{"formula": "orthorhombic Ba2CdAs2", "sg": "Cmc2_1, No. 36", "case": "temperature: 300", "xc": "Boltzmann equation in PET-MAD, on a structure that the potential relaxed and DFT didn't", "relative weight of the Wigner coherence term in κ_lat at room temperature (BTE with an ML interatomic potential) [%]": 9.89, "four-phonon scattering fraction for heat-carrying phonons at room temperature (BTE, MLIP) [%]": 6.8, "Λ_50 at room temperature (phonon BTE, MLIP) [nm]": 19.6, "BTE-calculated a-axis lattice thermal conductivity κ_L at room temperature using a machine learning potential (MLP) [W/mK]": 1.60, "b-axis lattice thermal conductivity at room temperature (machine-learned interatomic potential, phonon BTE) [W/mK]": 0.80, "lattice thermal conductivity along the c axis at room temperature (BTE, MLIP) [W/mK]": 1.08}